Simulation summary

crystal	space group	theory	result
Cs2SnSb2	Ibam	DFT-LDA	shear modulus (Hill average) 4.54 GPa; Young's modulus (Hill average) 12.51 GPa; Poisson's ratio (Hill average) 0.377; longitudinal speed of sound in a polycrystal 2.205 km/s; transverse speed of sound in a polycrystal 0.980 km/s; elastic Debye temperature 93.19 K
Y4TeSe3At4	Cm	rVV10	shear modulus (Hill average) 5.65 GPa; Young's modulus (Hill average) 15.77 GPa; highest zone-centre vibration of the computed cell 195.8 cm⁻¹; Poisson's ratio (Hill average) 0.396
TiMo₂Al	Ama2	EAM (force field)	shear modulus (Hill average) 71.45 GPa; Young's modulus (Hill average) 187.6 GPa; Poisson's ratio (Hill average) 0.313; longitudinal speed of sound in a polycrystal 6.331 km/s; transverse speed of sound in a polycrystal 3.303 km/s; elastic Debye temperature 428.7 K
HfTa₂Zr₃N₆	P6̄m2	PET-OMat-S (machine-learned potential)	shear modulus (Hill average) 150.4 GPa; Young's modulus (Hill average) 381.2 GPa; elastic constant C11 500.5 GPa; elastic constant C12 155.0 GPa; elastic constant C13 156.8 GPa; elastic constant C33 519.8 GPa
MoPt₅	Cmmm	EAM (force field)	shear modulus (Hill average) 51.72 GPa; Young's modulus (Hill average) 145.0 GPa; Poisson's ratio (Hill average) 0.402; longitudinal speed of sound in a polycrystal 4.021 km/s; transverse speed of sound in a polycrystal 1.629 km/s; elastic Debye temperature 221.6 K
InAl₃BAs₅	R3m	PET-OMat-S (machine-learned potential)	shear modulus (Hill average) 35.48 GPa; Young's modulus (Hill average) 90.47 GPa; elastic constant C11 111.6 GPa; elastic constant C12 42.17 GPa; elastic constant C13 37.69 GPa; elastic constant C33 147.5 GPa
Cd4SSe2Te	Cm	SevenNet-0 (machine-learned potential)	shear modulus (Hill average) 11.99 GPa; Young's modulus (Hill average) 32.81 GPa; highest zone-centre vibration of the computed cell 228.5 cm⁻¹; Poisson's ratio (Hill average) 0.368; longitudinal speed of sound in a polycrystal 3.312 km/s; transverse speed of sound in a polycrystal 1.513 km/s
FeNi2Te3	R-3c	SevenNet-0 (machine-learned potential)	shear modulus (Hill average) 16.84 GPa; Young's modulus (Hill average) 47.86 GPa; highest zone-centre vibration of the computed cell 175.6 cm⁻¹; energy of mixing from FeTe and NiTe in the P63/mmc structure -11.04 meV/atom; Poisson's ratio (Hill average) 0.421; longitudinal speed of sound in a polycrystal 3.824 km/s